wz-GaN with a cation-site Er concentration of 25%, stress-free, one Ga₃₆Er₁₂N₄₈ SQS, homogeneous ferroelectric reversal along the path through the layered-hexagonal nonpolar reference by r²SCAN (remark: not checked against measurements) => barrier height for polarization switching 317.0 meV per formula unit, total energy change on polarization reversal with the dopant configuration frozen 8.4 meV per formula unit, switched charge density along c divided by two (P_s) 114.6 μC cm⁻²
polar orthorhombic HfO₂ (No. 29) with Al on 6.25% of cation sites, filling adjacent cation planes perpendicular to the b axis one after another, and compensating vacancies on 1.56% of O sites, Hf₃₀Al₂O₆₃ cell, zero applied stress, homogeneous P reversal with polar → spacer and spacer → polar layer transformation by HSE06 on r2SCAN+rVV10 geometries (remark: not checked against measurements; may be too low, as this method's own top may lie elsewhere; another path to the same state is lower) => barrier height for polarization switching 29.6 meV per formula unit
polar orthorhombic (Pca21) Hf0.5Zr0.5O2 with Ce on 6.25% of the cation sites, (001) film at +1% biaxial strain, one quasi-random Hf15Zr15Ce2O64 cell, uniform polarization reversal with oxygen crossing the cation planes, through Pbcm by DFT-LDA (remark: not checked against measurements) => barrier height for polarization switching 146.2 meV per formula unit, total energy change on polarization reversal with the dopant configuration frozen 0.0 meV per formula unit, switched charge density along c divided by two (P_s) 69.0 μC cm⁻²
polar orthorhombic (Pca21) ZrO2 with Si on 6.25% of the cation sites and uncompensated vacancies on 3.12% of the O sites, stress-free, one quasi-random Zr30Si2O62 cell, uniform polarization reversal with oxygen crossing the cation planes, through Pbcm by r²SCAN (remark: not checked against measurements) => barrier height for polarization switching 185.1 meV per formula unit, total energy change on polarization reversal with the dopant configuration frozen 36.1 meV per formula unit, switched charge density along c divided by two (P_s) 76.9 μC cm⁻²
Sc-substituted wurtzite AlN (41.7% of all cation sites) with neighboring c-plane cation layers filled one by one, zero stress, Al₂₈Sc₂₀N₄₈ supercell, homogeneous polarization switching via the layered hexagonal phase by HSE06 on r2SCAN+rVV10 geometries (remark: not checked against measurements) => barrier height for polarization switching 52.8 meV per formula unit
wz-Zn₀.₆₇Mg₀.₃₃O with Y and compensating vacancies on 8.33% and 4.17% of the cation lattice sites, respectively, zero pressure, single Zn₂₆Mg₁₆Y₄O₄₈ SQS realization, lowest switching path found with all atoms free to move independently, 48 f.u. by HSE06 on r2SCAN+rVV10 geometries (remark: not checked against measurements) => barrier height for polarization switching 53.8 meV per formula unit
polar orthorhombic (Pca21) HfO₂ with Gd on 6.25% of the cation sites and Nb on 6.25% of the cation sites, all stresses relaxed to zero, one SQS model Hf₂₈Gd₂Nb₂O₆₄, homogeneous (not domain-wall) switching with polar and spacer layers swapped by r²SCAN (remark: not checked against measurements; another path to the same state is lower) => barrier height for polarization switching 51.8 meV per formula unit
La-substituted wurtzite AlN (8.33% of all cation sites) with substitution limited to every second c-plane cation layer, stress-free conditions, Al₄₄La₄N₄₈ computational cell, 48 formula units reversing polarization by the lowest-barrier unconstrained path located by r²SCAN (remark: not checked against measurements) => barrier height for polarization switching 70.8 meV per formula unit
polar orthorhombic (Pca21) Hf0.25Zr0.75O2 with Ce on 6.25% of the cation sites, stress-free, one quasi-random Zr23Hf7Ce2O64 cell, uniform polarization reversal with the polar and spacer layers swapping roles by r2SCAN+rVV10 (remark: not checked against measurements; the band's highest image may be no saddle; another path to the same state is lower) => barrier height for polarization switching 98.1 meV per formula unit
wz-AlN with a cation-site Sc concentration of 8.33%, (0001) film, -1% biaxial strain, one Al₄₄Sc₄N₄₈ SQS, lowest-barrier unconstrained switching path found, 48 f.u. by r²SCAN (remark: not checked against measurements) => barrier height for polarization switching 81.9 meV per formula unit
wz-Al₀.₆₇Sc₀.₃₃N with a cation-site B concentration of 16.7%, stress-free, one Al₂₄Sc₁₆B₈N₄₈ SQS, homogeneous ferroelectric reversal along the path through the layered-hexagonal nonpolar reference by HSE06 on r2SCAN+rVV10 geometries (remark: not checked against measurements) => barrier height for polarization switching 195.7 meV per formula unit
wz-ZnO with a cation-site Mg concentration of 50%, (0001) film, 0% biaxial strain, one Zn₂₄Mg₂₄O₄₈ SQS, lowest-barrier unconstrained switching path found, 48 f.u. by DFT-LDA (remark: not checked against measurements) => barrier height for polarization switching 58.4 meV per formula unit
polar orthorhombic (Pca21) ZrO2 with Gd on 6.25% of the cation sites and compensating vacancies on 1.56% of the O sites, (001) film at +1% biaxial strain, one quasi-random Zr30Gd2O63 cell, lowest unconstrained path found for polarization reversal in 32 formula units by DFT-LDA (remark: not checked against measurements) => barrier height for polarization switching 17.5 meV per formula unit
polar orthorhombic (Pca21) ZrO₂ with Lu on 12.5% of the cation sites and Ta on 12.5% of the cation sites, all stresses relaxed to zero, one SQS model Zr₂₄Lu₄Ta₄O₆₄, homogeneous (not domain-wall) switching with polar and spacer layers swapped by GGA-PBEsol (remark: not checked against measurements; another path to the same state is lower) => barrier height for polarization switching 83.4 meV per formula unit
polar orthorhombic (Pca21) ZrO₂ with Y on 12.5% of the cation sites and Nb on 12.5% of the cation sites, zero pressure, single Zr₂₄Y₄Nb₄O₆₄ SQS realization, lowest switching path found with all atoms free to move independently, 32 f.u. by DFT-LDA (remark: not checked against measurements) => barrier height for polarization switching 16.3 meV per formula unit
polar orthorhombic (Pca21) Hf0.5Zr0.5O2 with uncompensated vacancies on 1.56% of the O sites, (001) film at -2% biaxial strain, one quasi-random Hf16Zr16O63 cell, lowest unconstrained path found for polarization reversal in 32 formula units by DFT-LDA (remark: not checked against measurements; the path passes a structure below both polar states; a path that begins at a vacancy wasn't tried) => barrier height for polarization switching 32.7 meV per formula unit
germanium-doped Hf₀.₅Zr₀.₅O₂ in the polar Pca2_1 phase, Ge on 6.25% of cation sites, (001) epitaxial film, biaxial strain of -2%, alloy modelled by one Hf₁₅Zr₁₅Ge₂O₆₄ SQS, spatially uniform switching via a tetragonal structure by r2SCAN+rVV10 (remark: not checked against measurements) => barrier height for polarization switching 42.8 meV per formula unit, total energy change on polarization reversal with the dopant configuration frozen 10.3 meV per formula unit, switched charge density along c divided by two (P_s) 52.7 μC cm⁻²
Ba-doped polar orthorhombic ZrO₂ (Pca2₁) with Ba on 3.12% of cation sites and charge-compensating vacancies on 1.56% of O sites, (001) film, +1% biaxial strain, one Zr₃₁BaO₆₃ SQS, lowest-barrier unconstrained switching path found, 32 f.u. by r²SCAN (remark: not checked against measurements) => barrier height for polarization switching 26.2 meV per formula unit
wurtzite GaN with compensating vacancies on 2.08% of the cation sites and compensating vacancies on 2.08% of the N sites, stress-free, Ga47N47 cell, lowest unconstrained path found for polarization reversal in 48 formula units by GGA-PBEsol (remark: not checked against measurements) => barrier height for polarization switching 97.1 meV per formula unit
polar orthorhombic (Pca21) HfO₂, -3% biaxially strained (101) film, homogeneous polarization reversal by polar/spacer layer interchange by DFT-LDA (remark: not checked against measurements) => barrier height for polarization switching 46.8 meV per formula unit, switched charge density along c divided by two (P_s) 62.8 μC cm⁻²
wz-AlN with a cation-site In concentration of 33.3%, film orientation (0001), biaxial strain +2%, one Al₃₂In₁₆N₄₈ SQS, switching path: uniform, via layered hexagonal by GGA-PBEsol (remark: not checked against measurements) => barrier height for polarization switching 367.4 meV per formula unit, total energy change on polarization reversal with the dopant configuration frozen -0.2 meV per formula unit, switched charge density along c divided by two (P_s) 116.6 μC cm⁻²
polar orthorhombic (Pca21) HfO₂ with Gd on 3.12% of the cation sites and Ta on 3.12% of the cation sites, no applied stress, one quasirandom Hf₃₀GdTaO₆₄ supercell, single-domain homogeneous reversal by way of the T phase (P4_2/nmc) by HSE06 on r2SCAN+rVV10 geometries (remark: not checked against measurements) => barrier height for polarization switching 71.1 meV per formula unit
wz-AlN with Si and compensating vacancies on 12.5% and 4.17% of the cation lattice sites, respectively, stress-free, one Al₄₀Si₆N₄₈ SQS, homogeneous ferroelectric reversal along the path through the layered-hexagonal nonpolar reference by GGA-PBEsol (remark: not checked against measurements) => barrier height for polarization switching 186.4 meV per formula unit, total energy change on polarization reversal with the dopant configuration frozen 11.0 meV per formula unit, switched charge density along c divided by two (P_s) 135.8 μC cm⁻²
wz-GaN with a cation-site Lu concentration of 25%, zero pressure, single Ga₃₆Lu₁₂N₄₈ SQS realization, lowest switching path found with all atoms free to move independently, 48 f.u. by HSE06 on r2SCAN+rVV10 geometries (remark: not checked against measurements) => barrier height for polarization switching 77.5 meV per formula unit